Calculations on polar orthorhombic (Pca21) Hf0.5Zr0.5O2 with Gd on 6.25% of the cation sites and Ta on 6.25% of the cation sites (stress-free, one quasi-random Hf14Zr14Gd2Ta2O64 cell) with r²SCAN (remark: not checked against measurements) yield a polycrystalline bulk modulus in the Hill approximation of 206 GPa and a Hill-averaged shear modulus of 107 GPa.

With PBEsol, we obtain for Pca2_1 Hf0.5Zr0.5O2:(Y,Ga) with 3.12% Y and 3.12% Ga on the cation sublattice and 1.56% charge-compensating V_O on the O sublattice (0 GPa, Hf15Zr15YGaO63 quasirandom supercell, single configuration) (remark: not checked against measurements) a polycrystalline bulk modulus in the Hill approximation of 208 GPa and a Hill-averaged shear modulus of 97 GPa.

Calculations on Ga,V-codoped polar orthorhombic Hf0.5Zr0.5O2 (Pca2₁) with 9.38% Ga and 9.38% V on the cation sites (0 GPa, Hf13Zr13Ga3V3O64 quasirandom supercell, single configuration) with PBEsol (remark: not checked against measurements) yield a polycrystalline bulk modulus in the Hill approximation of 162 GPa and a Hill-averaged shear modulus of 71 GPa.

With HSE06, we obtain for Ga,Nb-codoped polar orthorhombic ZrO2 (Pca2₁) with 3.12% Ga and 3.12% Nb on the cation sites (0 GPa, Zr30GaNbO64 quasirandom supercell, single configuration) (remark: not checked against measurements) a polycrystalline bulk modulus in the Hill approximation of 193 GPa and a Hill-averaged shear modulus of 102 GPa.

Calculations on La,Nb-codoped polar orthorhombic HfO2 (Pca2₁) with 6.25% La and 6.25% Nb on the cation sites (0 GPa, Hf28La2Nb2O64 quasirandom supercell, single configuration) with r²SCAN (remark: not checked against measurements) yield a polycrystalline bulk modulus in the Hill approximation of 202 GPa and a Hill-averaged shear modulus of 106 GPa.

Calculations on Pca2_1 ZrO2:(La,Y) with 3.12% La and 3.12% Y on the cation sublattice and 1.56% charge-compensating V_O on the O sublattice (0 GPa, Zr30LaYO63 quasirandom supercell, single configuration) with LDA (remark: not checked against measurements) yield a polycrystalline bulk modulus in the Hill approximation of 211 GPa and a Hill-averaged shear modulus of 101 GPa.

With HSE06, we obtain for Mg,Ta-codoped polar orthorhombic ZrO2 (Pca2₁) with 3.12% Mg and 6.25% Ta on the cation sites (0 GPa, Zr29Ta2MgO64 quasirandom supercell, single configuration) (remark: not checked against measurements) a polycrystalline bulk modulus in the Hill approximation of 199 GPa and a Hill-averaged shear modulus of 106 GPa.

With r2SCAN+rVV10, we obtain for P21/c Hf0.5Zr0.5O2 with 12.5% of the cations replaced by Sc and 12.5% by Nb (0 GPa, Hf12Zr12Sc4Nb4O64 quasirandom supercell, single configuration) (remark: not checked against measurements) a polycrystalline bulk modulus in the Hill approximation of 173 GPa and a Hill-averaged shear modulus of 95 GPa.